Calculated properties

Sr3Si4P6 (space group P21/m, monoclinic) by r2SCAN meta-GGA => mean atoms-in-molecules (AIM) charge on Sr 1.49 e, mean atoms-in-molecules (AIM) charge on Si 1.54 e, mean atoms-in-molecules (AIM) charge on P -1.77 e
VAl14 (space group P42/mnm, tetragonal) by r2SCAN meta-GGA => mean atoms-in-molecules (AIM) charge on V -0.06 e, mean atoms-in-molecules (AIM) charge on Al 0.00 e
BaLaTe2 (space group P63/mmc, hexagonal) by r2SCAN+rVV10 => mean atoms-in-molecules (AIM) charge on Ba 1.27 e, mean atoms-in-molecules (AIM) charge on La 1.60 e, mean atoms-in-molecules (AIM) charge on Te -1.43 e
Sr2IrCu3Sn4 (space group P-4m2, tetragonal) by r2SCAN meta-GGA => mean atoms-in-molecules (AIM) charge on Sr 1.40 e, mean atoms-in-molecules (AIM) charge on Ir -1.24 e, mean atoms-in-molecules (AIM) charge on Cu -0.38 e, mean atoms-in-molecules (AIM) charge on Sn -0.11 e
C10H14GeN6O4 (space group C2/c, monoclinic) by r2SCAN+rVV10 => mean atoms-in-molecules (AIM) charge on Ge 2.48 e, mean atoms-in-molecules (AIM) charge on C 0.27 e, mean atoms-in-molecules (AIM) charge on O -1.23 e, mean atoms-in-molecules (AIM) charge on N -0.22 e, mean atoms-in-molecules (AIM) charge on H 0.07 e
BaCoPuS3 (space group Cmcm) by r2SCAN meta-GGA => mean atoms-in-molecules (AIM) charge on Ba 1.48 e, mean atoms-in-molecules (AIM) charge on Co 0.56 e, mean atoms-in-molecules (AIM) charge on Pu 1.72 e, mean atoms-in-molecules (AIM) charge on S -1.25 e
NbPt3 (space group P21/m) by r2SCAN meta-GGA => mean atoms-in-molecules (AIM) charge on Nb 1.71 e, mean atoms-in-molecules (AIM) charge on Pt -0.57 e
CsNa2TeCl (space group Cmcm, orthorhombic) by r2SCAN+rVV10 => mean atoms-in-molecules (AIM) charge on Cs 0.81 e, mean atoms-in-molecules (AIM) charge on Na 0.83 e, mean atoms-in-molecules (AIM) charge on Te -1.59 e, mean atoms-in-molecules (AIM) charge on Cl -0.88 e
Li4La3Ge4 (space group Immm) by r2SCAN meta-GGA => mean atoms-in-molecules (AIM) charge on Li 0.84 e, mean atoms-in-molecules (AIM) charge on La 1.42 e, mean atoms-in-molecules (AIM) charge on Ge -1.90 e
Rb3AcU2Te6 (space group C2/m, monoclinic) by r2SCAN+rVV10 => mean atoms-in-molecules (AIM) charge on Rb 0.78 e, mean atoms-in-molecules (AIM) charge on Ac 1.91 e, mean atoms-in-molecules (AIM) charge on U 1.73 e, mean atoms-in-molecules (AIM) charge on Te -1.29 e
KPuBr5 (space group C2/c) by r2SCAN+U => mean atoms-in-molecules (AIM) charge on K 0.88 e, mean atoms-in-molecules (AIM) charge on Pu 2.11 e, mean atoms-in-molecules (AIM) charge on Br -0.60 e
Na3Ca2PuO6 (space group C2/m) by r2SCAN+U => mean atoms-in-molecules (AIM) charge on Na 0.87 e, mean atoms-in-molecules (AIM) charge on Ca 1.54 e, mean atoms-in-molecules (AIM) charge on Pu 2.49 e, mean atoms-in-molecules (AIM) charge on O -1.36 e